| crystal | symmetry | system | observed | theory | remark | result |
|---|---|---|---|---|---|---|
| B3 W4 | C2/m | (0 1 0) face, d_slab = 7.7 Å | - | WC | - | work function 4.52 eV |
| Ge1 Ir1 Mn1 Ti1 | F-43m | (1 1 0) face, d_slab = 4.2 Å | - | r2SCAN meta-GGA | doubtful: it includes the strain energy of another functional's geometry | surface energy 1.52 J/m2 |
| Ga2 Te3 | I41md | - | Ga2 Te3 (sphalerite type, F-43m): band gap 1.1 eV | HSE06 hybrid DFT | - | computed widest gap near the Fermi level 1.729 eV; computed gap between filled and empty levels 1.729 eV |
| In1 O1 Sr3 | Pm-3m | neutral vacancy on the strontium sublattice, 40-atom cell, μi = μi(pure element) | - | GGA-PBEsol | doubtful | defect formation energy 1.75 eV |